DFT results

Compound	Symmetry	Case	Theory	Remark	Result
β-Si3N4(0001) with 6.0 NH2 and 6.0 NH per nm²	-	N atom (in Cl3H3N2W; bonded to H, N and W) of the adsorbed product of the step N-WCl4* + N2H4 → N-WCl3(NHNH2)* + HCl (earlier: WCl5 binds at N-H and loses Cl as HCl), coverage 0.67 per nm²	r²SCAN on r²SCAN+rVV10 geometries	the product may have lower forms	net Bader charge of the nitrogen atom in the ground state -0.88 e; Bader charge on N in the core-hole state, including the charge of the hole -0.92 e; extra electrons in the adsorbate's Bader volumes with the core hole relative to the ground state (overestimate of charge transfer) 0.24
Si(100)-(2×1) with every dimer capped by one OH and one H, the OH groups aligned on one side of the row	-	N atom (bonded to 2 C and Al; one of 2 alike) of intact adsorbed Al(NMe2)3, at a coverage of 0.85/nm²	r²SCAN on r²SCAN+rVV10 geometries	the surface is metastable, as it has a lower form; at best metastable, as a reacted form is lower	net Bader charge of the nitrogen atom in the ground state -1.53 e; Bader charge on N in the core-hole state, including the charge of the hole -1.30 e; extra electrons in the adsorbate's Bader volumes with the core hole relative to the ground state (overestimate of charge transfer) 0.10; highest minus lowest initial-state N 1s core-level shift (CLS) among like atoms 0.06 eV
monoclinic ZrO2	P2_1/c, monoclinic	N replacing O neighboring Ti replacing Zr, charge +3, on the O site with 3 Zr at 2.05 to 2.16 Å, atom: N with 2 O at 1.44 to 1.46 Å, 1 Ti at 1.99 Å and 2 Zr at 2.49 to 2.84 Å, part of the defect	r²SCAN	-	net Bader charge on N in the ground state -0.18 e
hydroxylated monoclinic HfO2(-111), with 2.3 terminal OH and 2.3 bridging OH per nm²	-	N atom (in C4H13N2OZr; bonded to 2 C and Zr, and to Hf of the surface; one of 2 alike) of the adsorbed product of the step O-Zr(NMe2)3* + H2O → O-Zr(NMe2)2(OH)* + HNMe2 (earlier: Zr(NMe2)4 binds at O-H and loses NMe2 as HNMe2), coverage 0.76 per nm²	r²SCAN on r²SCAN+rVV10 geometries	the product may have lower forms	net Bader charge of the nitrogen atom in the ground state -1.30 e; Bader charge on N in the core-hole state, including the charge of the hole -1.21 e; extra electrons in the adsorbate's Bader volumes with the core hole relative to the ground state (overestimate of charge transfer) 0.24; highest minus lowest initial-state N 1s core-level shift (CLS) among like atoms 0.13 eV
hexagonal GaN	-	F replacing N neighboring Sc replacing Ga, q = 0	r²SCAN	-	Bader charge of one N atom 3.0 Å from the defect center -1.59 e; Bader charge of one Ga atom 3.1 Å from the defect center 1.62 e; Bader charge of one Ga atom 3.2 Å from the defect center 1.60 e; q_Bader(N) averaged over 2 atoms 3.5 Å from the defect center -1.60 e; Bader charge of one Ga atom 3.6 Å from the defect center 1.63 e; Bader charge of one N atom 3.6 Å from the defect center -1.61 e
TiN(001)/amorphous Al2O3/TiN(001)	-	added N atom (bonded to 3 Al at 1.81 to 1.90 Å and 1 Ti at 2.06 Å; 2.1 Å into the amorphous Al2O3 from the electrode's outer plane) at N on O's site (2.1 Å into the amorphous Al2O3 from the electrode's outer plane) in a stack	r²SCAN	one small model of the interface; the stack has a lower, rebuilt form	ground-state net Bader charge on the nitrogen atom -2.27 e; screening charge (electrons gained) on the core-hole atom in bands within roughly 1 eV of E_F -0.01
low-cristobalite SiO2 (101) facet terminated by single silanols at 4.9/nm²	-	N atom (in C8H17N2Ni; bonded to 2 C and Ni; accepting an H bond from O; one of 2 alike) of the adsorbed product of the step O-H* + Ni(iPr-amd)2 → O-Ni(iPr-amd)* + HiPr-amd (iPr-amd = N,N'-diisopropylacetamidinato), at a coverage of 0.61/nm²	r²SCAN on r²SCAN+rVV10 geometries	the product may have lower forms	net Bader charge of the nitrogen atom in the ground state -1.28 e; Bader charge on N in the core-hole state, including the charge of the hole -1.21 e; extra electrons in the adsorbate's Bader volumes with the core hole relative to the ground state (overestimate of charge transfer) 0.18; highest minus lowest initial-state N 1s core-level shift (CLS) among like atoms 0.30 eV
h-BN	P63/mmc	C on B's site next to interstitial H, at the measured lattice, charge 0, atom: N with 2 B at 1.44 Å and 1 C at 1.48 Å, 1.5 Å from the defect	r²SCAN	-	net Bader charge on N in the ground state -1.84 e; change in N Bader charge relative to the perfect crystal 0.38 e
Ru(0001), with a full layer of H in fcc hollows	-	N atom (in a molecule with no bond to the surface; bonded to H, C and N) of intact adsorbed benzotriazole, coverage 0.99 per nm²	r²SCAN on r²SCAN+rVV10 geometries	-	net Bader charge of the nitrogen atom in the ground state -0.90 e
hydroxylated h-La2O3(0001) with 10.0 OH nm⁻²	-	N atom (in C4H13HfN2O; bonded to 2 C and Hf; accepting an H bond from O; one of 2 alike) of the adsorbed product of the step O-Hf(NMe2)3* + H2O → O-Hf(NMe2)2(OH)* + HNMe2 (earlier: Hf(NMe2)4 binds at O-H and loses NMe2 as HNMe2), at a coverage of 0.83/nm²	r²SCAN on r²SCAN+rVV10 geometries	one of several forms of this termination; the surface is metastable, as it has a lower form; the product may have lower forms	net Bader charge of the nitrogen atom in the ground state -1.31 e; highest minus lowest initial-state N 1s core-level shift (CLS) among like atoms 0.07 eV